DFT results

| Compound | Symmetry | Functional | Result | measured |
|---|---|---|---|---|
| Cd$_{2}$BaK$_{2}$H$_{8}$ | R$\bar{3}$m, rhombohedral | DFT-r2SCAN | energy above the hull (EAH) 0.0 meV atom⁻¹; cohesive energy (E$_{coh}$) 2.17 eV per atom; density ρ 3.48 g cm⁻³ | - |
| GaCrRu$_{2}$ | P4/mmm, tetragonal | DFT-r2SCAN | 4d-projected electron count per Ru site in the occupied bands 7.4; normalized first moment of the occupied Ru 4d projected density of states about E$_{F}$ -2.63 eV; 3d-projected electron count per Cr site in the occupied bands 4.9; normalized first moment of the occupied Cr 3d projected density of states about E$_{F}$ -2.34 eV; 4s-projected electron count per Ga site in the occupied bands 1.0; normalized first moment of the occupied Ga 4s projected density of states about E$_{F}$ -7.51 eV | - |
| ScNbSi2O8 | I-4m2 | r²SCAN shifted to the HSE06 gap | threshold energy for direct absorption of 1 per micrometer 4.74 eV; computed absorption edge offset above E$_{g}$ 0.25 eV; threshold energy for direct absorption of 10 per micrometer 5.02 eV; optical absorption coefficient for vertical transitions at a wavelength of 589 nm 0.00 per μm; photovoltaic efficiency limit of a 0.5 μm film from direct optical transitions 0.0 % | - |
| Al$_{4}$GaCu$_{3}$La$_{2}$ | P$\bar{4}$m2, tetragonal | DFT-r2SCAN | avg. Bader vol. (La) 22.4 Å3; avg. Bader vol. (Cu) 23.4 Å3; avg. Bader vol. (Ga) 24.2 Å3; avg. Bader vol. (Al) 12.8 Å3 | - |
| suredaite (SnPbS$_{3}$) | - | r²SCAN+rVV10 | energy above the hull (EAH) 0.0 meV atom⁻¹; cohesive energy (E$_{coh}$) 3.76 eV per atom; density ρ 5.96 g cm⁻³; formation energy with SOC -0.549 eV per atom | density 6.01 g/cm³ (orthorhombic, calculated from X-ray cell) |
| Ir$_{5}$Ni$_{2}$Co$_{2}$ | C2/m, monoclinic | DFT-r2SCAN | electronic density of states N(E$_{F}$) with SO coupling 1.03 per eV per atom; cohesive energy E$_{c}$ including the spin-orbit interaction 5.55 eV per atom | - |
| MnH2Cl4 | C2/m | r²SCAN+U+rVV10 | conduction-band effective mass 2.00 m₀ | - |
| VBaTeO$_{6}$ | P$\bar{3}$1c, trigonal | DFT-r2SCAN | total magnetic moment per atom 0.00 μ_B/atom | - |
| Al$_{8}$IrHf$_{2}$ | P4/mmm, tetragonal | DFT-r2SCAN | bulk modulus K 123 GPa | - |
| C14H14N2O2S2 | P-1 | r²SCAN+rVV10 shifted to the HSE06 gap | refractive index (589 nm, 33° from c) 1.70; 589 nm refractive index along an indicatrix axis inclined at 44° to a 1.88; refractive index for 589 nm light polarised at an angle of 43° to the b-axis 1.92 | - |
| Ga$_{2}$NiMg$_{2}$ | C2/m, monoclinic | DFT-r2SCAN | real dielectric function ε$_{1}$(633 nm) -8.6; imaginary part of the dielectric constant at a wavelength of 633 nm 16 | - |
| Cs3AgO2 | Pnnm | r²SCAN+rVV10 | c-axis hole mass m$_{h}$,c 2.1 m₀; hole effective mass along a 2.8 m₀; m$_{h}$* along b 3.0 m₀ | - |